Simulation summary

adsorbed Mo(PF3)5 on Mo(110) with preadsorbed N at 4.6 atoms/nm² (supercell area of 1.75 nm²) was studied in rev-vdW-DF2 (remark: the layer rearranges into a higher form than its reference, and a lower one may exist; an adsorbed state may be short-lived; the search may have missed a lower arrangement of the layer), where its shortest bond from adsorbate Mo to surface Mo equals 2.69 Å, its shortest F-Mo distance (adsorbate F, surface Mo) equals 2.29 Å, its shortest P-Mo distance (adsorbate P, surface Mo) equals 2.35 Å, its d_max(Mo-P) within the adsorbate equals 3.05 Å and its d_max(F-P) within the adsorbate equals 1.72 Å.